First-principles data

DFT-HSE06 run on Ca₆Sb₅P (P31m) (remark: doubtful: it includes the strain energy of another functional's geometry) finished: ΔH_mix relative to CaP (P6̄2m) and CaSb (P6̄2m) = 13.74 meV per atom